Calculated properties

compound & case & theory & remark & result \\
\hline
amorphous SiO2 surface bearing 4.1 OH groups per nm² & reaction Mo(CO)6 → Mo(CO)5* + CO at a full inhibitor layer of methanesulfonic acid (bound by MeSO3H + OH* → CH3SO3* + H2O; 3.4 per nm²), surface cell area 1.45 nm² & r²SCAN+rVV10 & not checked against measurements; one patch of a glass that a learned potential made; the slab has a lower form & transition-state energy (relative to the separated reactants) 1.40 eV; activation barrier (from the adsorbed state) 2.02 eV; shift of the transition-state energy by the inhibitor (inhibited less uninhibited surface, each at its best site) 1.03 eV; reaction energy (from the separated reactants to the adsorbed products) 1.16 eV; reaction energy (from the separated reactants to the separated products) 1.33 eV \\
reaction in which H2O2 in water oxidizes the germanium–tin bond of the GeSn model cluster GeH3-SnH3 & one-step oxidation, [etchant] = 1 M, 3 extra explicit H2O & ωB97M-V/SMD//B3LYP-D4 & this method missed its lab check & gas-phase electronic part of the Gibbs energy barrier at 25 °C 64.6 kJ/mol; continuum solvation part of the Gibbs energy barrier at 25 °C 44.0 kJ/mol; zero-point part of the Gibbs energy barrier at 25 °C 0.0 kJ/mol; thermal enthalpy part of the Gibbs energy barrier at 25 °C 0.2 kJ/mol; entropic (-TΔS) part of the Gibbs energy barrier at 25 °C 49.1 kJ/mol \\
hydroxylated monoclinic ZrO2(-111) facet bearing 4.5 bridging OH groups per square nanometer & reaction O-H* + HfCl4 → O-HfCl3* + HCl at a full inhibitor layer of trimethoxy(propyl)silane (bound by Si(nPr)(OMe)3 + H* → SiC5H13O2* + CH4O; 2.3 per nm²), surface cell area 1.33 nm² & r²SCAN+rVV10 & other bonds change too & reacting H-Cl distance at the transition state 1.34 Å; reacting Hf-O distance at the transition state 2.11 Å; reacting O-H distance at the transition state 1.74 Å; reacting Hf-Cl distance at the transition state 2.69 Å \\
zirconium-doped tetragonal-phase HfO2 (P42/nmc), doping level 50% of cation sites & zero stress, one Hf16Zr16O64 special quasirandom structure (SQS) & LDA & - & shortest edge of the pseudocubic cell 5.017 Å; middle edge of the pseudocubic cell 5.017 Å; longest edge of the pseudocubic cell 5.107 Å \\